First-principles data

r2SCAN gives a C vacancy near the interface of SiO2 on the polar faces of 4H-SiC (model 3) (5.8 Å into the 4H-SiC from interface 2, the C face, (000-1), of 4H-SiC against SiO2, at a site bonded to 4 Si) (remark: one site in one model; shallow levels aren't counted) a stable charge with the Fermi level at the VBM of 4H-SiC of 2 e and a stable charge with the Fermi level at the CBM of 4H-SiC of -2 e.